{"compound": "monoclinic K2HgSiS4", "space_group": "C2", "method": "r²SCAN+rVV10 shifted to the HSE06 gap", "refractive index at long wavelengths": 2.12, "electronic permittivity": 4.50, "refractive index at 589 nm": 2.21, "birefringence at long wavelengths": 0.246, "birefringence at 589 nm": 0.276, "Abbe number": 18}
{"compound": "orthorhombic La2IrCu", "space_group": "Amm2", "system": "recoil-free γ-ray resonance absorption by iridium-193", "method": "r2SCAN", "isomer shift against Ir metal (Ir) [mm/s]": 2.27}
{"compound": "orthorhombic CaLaGa", "space_group": "Cmcm", "method": "r2SCAN", "interband ε2 (0.5 eV)": 49, "interband ε2 (0.75 eV)": 40, "interband ε2 (1 eV)": 26, "interband ε2 (1.25 eV)": 22, "interband ε2 (1.5 eV)": 17, "interband ε2 (2 eV)": 15}
{"compound": "orthorhombic LaScTe3", "space_group": "Pnma", "method": "r²SCAN+rVV10", "band centre from the valence band top (filled shells, Te 5s) [eV]": -10.81, "electrons per atom (filled shells, Te 5p)": 4.6, "band centre from the valence band top (filled shells, Te 5p) [eV]": -2.42}
{"compound": "monoclinic CaCuCrSe3", "space_group": "P21/m", "method": "HSE06", "calculated band gap [eV]": 0.9}
{"compound": "hexagonal CaZrAu2Ga2", "space_group": "P-6m2", "method": "r2SCAN", "nearest neighbours (Au–Ga) [Å]": 2.57, "nearest neighbours (Zr–Ga) [Å]": 2.92, "nearest neighbours (Ca–Au) [Å]": 3.24}
{"compound": "rhombohedral CaScAu4Zn2", "space_group": "R-3m", "method": "r2SCAN", "electrons per atom (filled shells, Sc 3d)": 2.0, "band centre from the Fermi level (filled shells, Sc 3d) [eV]": -2.79, "electrons per atom (filled shells, Au 5d)": 9.7, "band centre from the Fermi level (filled shells, Au 5d) [eV]": -4.90, "electrons per atom (filled shells, Zn 3d)": 10, "band centre from the Fermi level (filled shells, Zn 3d) [eV]": -7.55}
{"compound": "triclinic BaNpO4(OH)·H2O", "space_group": "P-1", "method": "r²SCAN shifted to the HSE06 gap", "refractive index at long wavelengths": 1.84, "electronic permittivity": 3.40, "refractive index at 589 nm": 1.88, "birefringence at long wavelengths": 0.219, "birefringence at 589 nm": 0.233, "Abbe number": 29}